First-principles data

[r2SCAN] K3NbO2SeS [Cmm2]: direction-averaged hole mass mh (harmonic mean) = 2.077 m_e, configurational energy (Cm ordering taken as zero) = 1.615 meV atom⁻¹
[rev-vdW-DF2] PtNb2S6 [C2/m], at 2 GPa: cell volume per atom = 18.3 Å³/atom
[SevenNet-l3i5 (machine-learned potential)] CdCoF5 [Immm], +1.2% shear deformation between [010] and [001]: E_strain = 0.060 meV atom⁻¹, stress in shear = 0.108 GPa
[LDA] NaLi2MoO4 [P-421m]: electronic density of states near the Fermi level (within about 0.4 eV) = 0.295 states/eV per atom, spin polarization around the Fermi energy = 12.38 %, largest single-site spin moment (m_max) = 0.337 μB
[PBEsol] half-Heusler TbNiBi: spin polarization around the Fermi energy = -98.47 %
[optB88-vdW] WVS2Se2 [P3m1] (remark: doubtful: it includes the strain energy of another functional's geometry): formation energy per atom = -0.72 eV atom⁻¹
[B3LYP] Cs2PtTeO6 [P-3m1]: calculated minimum direct band gap = 4.901 eV
[PET-MAD-S 1.6 (machine-learned potential)] Zr3MoC4 [R-3m]: formation energy per atom = -0.78 eV atom⁻¹
[OFR2] PdTe2 [P-3m1], +2.25% shear strain between [0001] and [1-100]: electronic density of states near the Fermi level (within about 0.2 eV) = 0.491 states/eV per atom, mean carrier speed at the Fermi energy = 6.140 10⁵ m/s, E_strain = 0.809 meV atom⁻¹, stress in shear = 0.454 GPa
[r2SCAN] SmAlH6 [R-3m]: net magnetic moment μ = 0.62 μB/atom
[SG4] K2AuCuSe2 [C2/m]: formation energy per atom = -0.62 eV atom⁻¹
[PBEsol] Ba4RhAu [C2/m] (remark: without LO-TO splitting): highest-frequency Γ mode without LO–TO splitting = 102 cm-1
[LDA] C14H10Bi4 [P-1] (remark: doubtful: it includes the strain energy of another functional's geometry): formation energy per atom = 0.23 eV atom⁻¹
[PBEsol] CoRu5Sn6 [C2/m]: net magnetic moment μ = 0.20 μB/atom
[PET-MAD-S 1.6 (machine-learned potential)] Sr2Mg3GaSn4 [P-4m2]: single-crystal elastic constant C11 = 46.16 GPa, single-crystal elastic constant C12 = 40.47 GPa, single-crystal elastic constant C13 = 30.09 GPa, single-crystal elastic constant C33 = 67.47 GPa, single-crystal elastic constant C44 = -0.30 GPa
[PBEsol] SrCF [C2/m] (remark: without LO-TO splitting): highest-frequency Γ mode without LO–TO splitting = 1887 cm-1